Formula  Symmetry  Case  Theory  Remark  Result  expt.
Cr2Te2P  -  sheet  r²SCAN  not the ground state  magnetic moment 1.06 μ_B/atom  -
MnO4Ru  Cmmm  -  rSCAN  doubtful  electronic density of states near the Fermi level (within about 0.2 eV) 0.281 states/eV per atom; spin polarization near E_F 68.64 %; maximum local spin moment 2.826 Bohr magnetons  -
ClCsHK  P4mm  uniaxial strain ε = -1.2% along [001]  GGA-PBEsol  -  static dielectric constant κ 6.4  -
CoNi3Si4  Pm  ε_biax = +3% in the (100) plane  GFN1-xTB (tight binding)  doubtful: it relaxed to a cell whose proportions differ from the given one's by over 8%  E_strain 7.957 meV/atom; average in-plane normal stress (+ tensile, − compressive) 3.187 GPa  -
FeMnNi5Pd  Immm  -  MACE-MPA-0 (machine-learned potential)  -  formation enthalpy -0.08 eV atom⁻¹  -
Na2NbO6Ta  R3  at p = 4 GPa  WC  -  volume 11.6 Å3/atom  -
CGeSi2  P-4m2  -  LDA  -  volume 14.6 Å3/atom  -
O4SiTi  Cmmm  lattice fixed to that of HfSiO4  MACE-MPA-0 (machine-learned potential)  -  K_0 146 GPa  -
ordered Ta0.25Nb0.75P  C2  ε_biax = +3% in the (010) plane  PET-OMAD-S (machine-learned potential)  -  volume 16.0 Å3/atom  -
Cu2GaInO4  P-3m1  ε_biax = -1.2% in the (0001) plane  PBE0  -  calculated minimum direct energy gap 3.590 eV  -
ordered MoSe0.5Te1.5  -  two-dimensional crystal, under an in-plane biaxial strain of +0.75%  PBE+D3(BJ)  doubtful  E_vac − E_F 4.44 eV  -
O3SnSr  Imma  -  r²SCAN  -  D_calc 6.333 g/cm^3; ⟨d_NN⟩ 2.149 angstrom; lattice parameter along the a axis 5.727 angstrom; b 8.066 angstrom; lattice parameter c 5.774 angstrom; smallest separation between any tin atom and another atom 2.059 angstrom  O3SnSr (perovskite, Pnma): density 6.434 g/cm³ (from unit-cell volume)
LaZn  Pm-3m  -  r²SCAN  -  elastic tensor component C44 36.82 GPa; Poisson's ratio (Hill) 0.268; isotropic aggregate V_P 3.659 km/s; v_t (polycrystal) 2.061 km/s; Debye temperature from elastic constants 229.0 K  -
As2BGa  R3m  at p = 12 GPa  LDA  -  volume 16.1 Å3/atom  -
Mg5O6Zn  Cmmm  at p = 5 GPa  optB88-vdW  -  CBM effective mass 0.33 m0  -
cubic CaO3Ti  Pm-3m  -  vdW-DF  -  harmonic average of the effective mass of holes over crystal directions 1.216 m0  -
laurite (RuS2)  -  -  GGA-PBE  -  CBM effective mass 0.36 m0  -
CrF2  P21/c  -  PBEsol+U  doubtful  CBM effective mass 2.68 m0  -
AgMoP2Se6  C2  -  GGA-PBEsol  -  magnetic moment 0.30 μ_B/atom  -
marcasite-type OsP2  -  uniaxial strain ε = +0.8% along [010]  r²SCAN  doubtful  one-third of the trace of the high-frequency dielectric tensor 16.15; n_∞ (orientational average) 4.019  -
BN  -  sheet, +2.4% uniaxial strain along a shortest lattice vector  LDA  -  VBM depth below vacuum 6.12 eV  -
ordered Ge0.5Sn0.5O2  C2  -  optB88-vdW  -  formation enthalpy -1.53 eV atom⁻¹  -
In2AlP2Sb  Imm2  -  GGA-PBEsol  -  volume 26.4 Å3/atom  -
CN2Ta2W  Pm  +3.6% [001] uniaxial strain, lateral dimensions fixed  r2SCAN+rVV10  -  electronic density of states near the Fermi level (within about 0.2 eV) 0.140 states/eV per atom  -